Task: estimate the PBEsol+DMFT result for Zr2TaFe (P4mm).
Answer: maximum PM-phase persistent d-shell moment 0.698 μB, largest instantaneous d-shell moment m_inst 1.832 μB and ratio of the quasiparticle effective mass to the band mass 1.634